First-principles data

AgCu<sub>6</sub>Si (space group P-6m2, #187) by DFT (PBEsol) (remark: without LO-TO splitting) → highest Γ-point phonon frequency 260 cm⁻¹
YLiSTe (space group R-3m, #166) by DFT (PBEsol) (remark: without LO-TO splitting) → highest Γ-point phonon frequency 315 cm⁻¹
YIrCoO<sub>6</sub> (space group P312, #149) by DFT (PBEsol) (remark: not the ground state; without LO-TO splitting) → highest Γ-point phonon frequency 703 cm⁻¹
CsRbOsO<sub>2</sub>F<sub>4</sub> (space group Cm, #8), -3% (001) biaxial strain by DFT (PBEsol) (remark: without LO-TO splitting) → highest Γ-point phonon frequency 933 cm⁻¹
ordered Hg<sub>0.75</sub>Cd<sub>0.25</sub>Te (space group P-43m, #215) by DFT (PBEsol) (remark: without LO-TO splitting) → highest Γ-point phonon frequency 144 cm⁻¹
YNi<sub>4</sub>Al (space group Cmmm, #65) by MACE-MPA-0 (machine-learned potential) (remark: without LO-TO splitting) → highest Γ-point phonon frequency 365 cm⁻¹
Ga<sub>2</sub>Al<sub>2</sub>N<sub>3</sub>As (space group Pmm2, #25) by SevenNet-l3i5 (machine-learned potential) (remark: doubtful: it relaxed to a cell whose proportions differ from the given one's by over 8%; without LO-TO splitting) → highest Γ-point phonon frequency 621 cm⁻¹
Tl<sub>3</sub>InP<sub>2</sub>Sb<sub>2</sub> (space group C2, #5), at the lattice parameters of Tl<sub>3</sub>InP<sub>2</sub>Bi<sub>2</sub> by r2SCAN meta-GGA (remark: without LO-TO splitting) → highest Γ-point phonon frequency 277 cm⁻¹
HfMo3C2N2 (space group P-3m1) by DFT (PBEsol) (remark: without LO-TO splitting) → highest Γ-point phonon frequency 728 cm⁻¹
LaSc<sub>2</sub>Ga<sub>3</sub> (space group P4/mmm, #123), -1.6% (001) biaxial strain by HSE06 hybrid DFT (remark: without LO-TO splitting) → highest Γ-point phonon frequency 228 cm⁻¹
MgTiF6 (space group Fm-3m) by r2SCAN meta-GGA (remark: without LO-TO splitting) → highest Γ-point phonon frequency 681 cm⁻¹
Cr7Ge (space group Pm-3), -0.5% biaxial strain in the (001) plane by PET-OMat-S (machine-learned potential) (remark: without LO-TO splitting) → highest Γ-point phonon frequency 318 cm⁻¹
ordered Sr<sub>3</sub>Si<sub>0.5</sub>Ge<sub>0.5</sub>O (space group Imm2, #44) by r2SCAN meta-GGA (remark: without LO-TO splitting) → highest Γ-point phonon frequency 351 cm⁻¹
Pd3PtAg2S6 (space group P-3m1), at 4 GPa by HSE06 hybrid DFT (remark: without LO-TO splitting) → highest Γ-point phonon frequency 364 cm⁻¹
Y<sub>2</sub>Zr<sub>3</sub>Zn<sub>2</sub> (space group R3m, #160) by PET-MAD-S 1.6 (machine-learned potential) (remark: without LO-TO splitting) → highest Γ-point phonon frequency 205 cm⁻¹
ordered AuBr<sub>0.5</sub>I<sub>0.5</sub> (space group P-42<sub>1</sub>m, #113) by r2SCAN+D3(BJ) (remark: without LO-TO splitting) → highest Γ-point phonon frequency 228 cm⁻¹